{"compound": "InGaZnO₄ in the amorphous phase", "system": "O atom (bonded to 2 In and 1 Ga; 3.97 Å from the defect) at interstitial H (charge -1; as H on metal; nearest metals Zn at 1.7 Å, In at 1.8 Å, Zn at 2.8 Å, In at 2.8 Å and Ga at 2.9 Å)", "method": "r²SCAN", "remark": "not checked against measurements; a learned potential made the glass; usually not the lowest form at this charge; without the cell's charged background, about 0.2 eV higher per unit of positive charge; with the core hole its sign may differ", "initial-state O 1s core-level binding energy shift relative to the O average in the defect-free film [eV]": -0.18, "initial-state ΔBE(O 1s) vs. the same atom without the defect [eV]": -0.08}